Simulation summary

r2SCAN on r2SCAN+rVV10 geometries run on bare (111)-oriented iridium surface, surface Ir atom (bonded to 9 Ir, and to I of the adsorbate; level with the adsorbate-free surface's top heavy atom; one of 6 alike) beside reacted SiH2I2 (split into SiH (on Ir), H (on Ir) and 2 × I (on Ir)), 0.98 nm⁻² coverage (remark: other products may be lower) finished: ground-state q_Bader(Ir) = -0.05 e, Bader atomic charge q(Ir) in the core-hole final state, hole charge counted = -0.20 e, CLS_max − CLS_min for Ir 4f7/2 over like atoms (initial state) = 0.08 eV